{"formula": "tetragonal perovskite BaTiO3", "xc": "revPBE+D3", "ΔE_f [eV per atom]": -3.09, "expt.": "formation enthalpy = -1659.8 kJ/mol (298 K)"}
{"formula": "Eu2O2(SO4)", "sg": "No. 15", "xc": "revPBE+D3", "spin moment at the Eu site [μ_B]": 6.03, "spin moment at the O site [μ_B]": 0.24}